First-principles data

| Crystal | Case | Theory | Remark | Result |
|---|---|---|---|---|
| O vacancy near the interface of HfO2/SiO2 on Si(001) | 1.3 Å from the lower Si(001) interface (interface 4) into the amorphous SiO2, bonded to 2 Si atoms | r2SCAN | one site in one model; the same calculation in HSE06 missed its lab check | effective correlation energy U_eff at charge state +1 -1.23 eV |
| an O vacancy near the interface of amorphous Al2O3 on amorphous SiO2 | 4.7 Å into the amorphous SiO2 from interface 1, at a site bonded to 2 Si | HISS | one site in one model; a lower state of another sort isn't counted; the same calculation in HSE06 missed its lab check | effective correlation energy U_eff at charge state +1 -2.89 eV |
| N vacancy in the near-interface region of a SiO2/Si3N4 heterostructure | layer: amorphous Si3N4, distance from interface 2: 2.4 Å, bonded atoms: 3 Si | HSE06 | one site in one model; this method missed its lab check | effective correlation energy U_eff at charge state 0 0.40 eV |
| interstitially incorporated O2 molecule in amorphous-phase Ga2O3 | at the edge of a void, where it stays an S = 1 O2 molecule at net charge 0, neither O attached to a metal atom | r2SCAN | a learned potential made the glass; not checked against measurements, and a related check on crystals missed; one site in one model | defect correlation energy U_eff 0.06 eV |
| C vacancy near the interface of SiO2 on 4H-SiC(11-20) | site coordinated to 4 Si in the 4H-SiC layer, at a distance of 3.8 Å from interface 2 | TASK | one site in one model; a nearby site is lower; a lower state of another sort isn't counted; includes a wider rearrangement of the stack; the same calculation in HSE06 missed its lab check | effective correlation energy U_eff at charge state +1 -0.74 eV; effective correlation energy U_eff at charge state 0 2.32 eV |
| interstitial O2 molecule in 2:3:1 amorphous In-Ga-Zn oxide (ratio In:Ga:Zn) | at the edge of a void, where it stays an S = 1 O2 molecule at net charge 0, neither O attached to a metal atom | r2SCAN | a learned potential made the glass; not checked against measurements, and a related check on crystals missed; one site in one model | defect correlation energy U_eff -0.11 eV |
| an O vacancy near the interface of SiO2 on Si(001) (model 2) | 2.5 Å into the amorphous SiO2 from interface 1, at a site bonded to 2 Si | HISS | one site in one model; the same calculation in HSE06 missed its lab check | effective correlation energy U_eff at charge state +1 -1.58 eV |
| oxygen vacancy near the a-Al2O3/a-InGa3Zn2O8 interface | 4.0 Å deep in the a-InGa3Zn2O8 layer measured from interface 1, bonded to 2 Ga and 1 In | HSE06 | one site in one model; a nearby site is lower; a lower state of another sort isn't counted; not converged with the cell's size; a lower structure may be missing; this method missed its lab check | effective correlation energy U_eff at charge state +1 -0.59 eV |
| Ga vacancy near the interface of Al2O3 on GaN(0001) | 6.1 Å into the GaN from interface 1 (Ga-face (0001) GaN against Al2O3), site bonded to 4 N | HISS | one site in one model; the defect moves or rebonds away from this site; not converged with the cell's size; the same calculation in HSE06 missed its lab check | effective correlation energy U_eff at charge state +3 0.55 eV |
| oxygen vacancy near the a-Al2O3/a-InGaZn4O7 interface | layer: amorphous Al2O3, distance from interface 2: 3.0 Å, bonded atoms: 3 Al | r2SCAN | one site in one model; includes a wider rearrangement of the stack; not converged with the cell's size; a lower structure may be missing; the same calculation in HSE06 missed its lab check | effective correlation energy U_eff at charge state +1 -1.11 eV |
| O vacancy in the vicinity of the a-InGaZnO4/a-SiO2 interface (model no. 2) | layer: amorphous SiO2, distance from interface 2: 4.4 Å, bonded atoms: 2 Si | r2SCAN | one site in one model; the same calculation in HSE06 missed its lab check | effective correlation energy U_eff at charge state +1 -1.96 eV |
| V_Si near the interface of Si0.75Ge0.25 grown pseudomorphically on Si(001) | 3.4 Å from interface 1 on the Si0.75Ge0.25 side, site with 4 Si neighbors | r2SCAN | one site in one model; a nearby site is lower; a lower state of another sort isn't counted; the same calculation in HSE06 missed its lab check | effective correlation energy U_eff at charge state +1 0.03 eV; effective correlation energy U_eff at charge state 0 0.65 eV; effective correlation energy U_eff at charge state -1 -0.49 eV |
| N_O defect in a-In-Ga-Zn-O with a cation ratio of In:Ga:Zn = 1:3:2 | O site, d(Ga–O) = 1.82, 1.88 Å and d(Zn–O) = 1.94 Å in the defect-free cell | HSE06 (relaxed in HSE06) | a learned potential made the glass; not checked against measurements, and a related check on crystals missed; one site in one model | defect correlation energy U_eff 0.23 eV |
| N_O in amorphous In-Ga oxide (In:Ga = 1:2) | on O site, pre-defect bond distances to Ga/In/In = 1.83/2.06/2.15 Å | HISS | a learned potential made the glass; not checked against measurements, and a related check on crystals missed; a single hole may be bound too weakly; one site in one model | defect correlation energy U_eff -0.80 eV |
| single N-for-O substitution in amorphous-phase In2O3 | 4-fold O site, pre-defect In–O distances 2.15/2.17/2.20/2.33 Å | HSE06 (relaxed in HSE06) | a learned potential made the glass; not checked against measurements, and a related check on crystals missed; one site in one model | defect correlation energy U_eff 0.09 eV |
| N_O defect in a-In-Ga-Zn-O with a cation ratio of In:Ga:Zn = 2:2:1 | at an O site with original In–O bond lengths of 2.05, 2.07 and 2.14 Å | r2SCAN | a learned potential made the glass; not checked against measurements, and a related check on crystals missed; a single hole may be bound too weakly; one site in one model | defect correlation energy U_eff 0.00 eV |